DFT results

At the r2SCAN+rVV10 level, MgSiAsP (space group I2_12_12_1, no. 24) shows a shear modulus of 34 GPa and a Young modulus of 89 GPa. According to phonons at Γ and the response to a field (r2SCAN+rVV10), PSe2 (space group P2_1, no. 4) has a total (electronic + ionic) dielectric constant passed to AMSET of 9.8 and an effective POP energy of 14 meV. According to DFT (r2SCAN), Sr2LuPaO6 (space group P21/c) has a formation energy of -3.6 eV atom⁻¹. At the DFT (r2SCAN) level, orthorhombic MgSiN2 (space group Pna2_1, no. 33) shows a crystallographic density D_x of 3.15 g cm⁻³, a decomposition energy ΔE_d (compound minus competing phases) of -215 meV atom⁻¹ and a cohesive energy (E_coh) of 5.36 eV atom⁻¹. In experiments on it, the density is 3.12 g/cm³ (X-ray density, X-ray powder diffraction). According to G0W0 from r2SCAN, Sc2RuCu (space group P4/mmm) has a G0W0 electron lifetime at 2 eV of 9.2 fs, a mean free path for inelastic scattering of 2 eV electrons at the G0W0 level of 2.6 nm, a mean free path for inelastic scattering of 5 eV electrons at the G0W0 level of 0.5 nm, a G0W0 hole lifetime at 2 eV of 8.1 fs and a hole λ_inel (2 eV, G₀W₀) of 2.2 nm. At the AMSET without the carriers' screening of phonons (r2SCAN's bands fitted to HSE06's, with spin-orbit coupling) level, rhombohedral Lu6MoO12 (temperature: 900, bands: hse06, carriers: electrons, doping: 19) shows an electron mobility at 900 K (AMSET) of 0.0 cm²/(V s), an AMSET-calculated n-type mobility at 900 K along the axis with the second-highest mobility of 0.0 cm²/(V s), a POP share of the total electron scattering rate at 900 K (pure crystal) of 94 %, a Fröhlich scattering rate for electrons in the pristine material at 900 K of 1446.8 per ps, an electron mobility at n = 10¹⁹ cm⁻³ and 900 K (AMSET) of 0.0 cm²/(V s) and an electron conductivity σ_n at 900 K (10¹⁹ electrons/cm³, AMSET) of 0.00 S/cm. At the strained cells' levels (r2SCAN, without spin-orbit coupling) level, ordered Mg0.4Cd0.2Zn0.4Te (space group I-4m2, no. 119) shows a deformation potential E_def of the valence band of 2.3 eV. At the DFT (r2SCAN) level, ZrMoGe (space group Pnma, no. 62) shows a crystallographic density D_x of 8.23 g cm⁻³, a decomposition energy ΔE_d (compound minus competing phases) of -32 meV atom⁻¹, a cohesive energy (E_coh) of 5.71 eV atom⁻¹ and a DOS(E_F) of 0.40 per eV per atom.